Q: What does PBE-D4 give for SiO2-STF at T = 309 K and P = 1.5 bar (SF6/N2 mixture with 10% SF6, desorption pressure 0.02 bar)?
A: The share released is 0.683 %.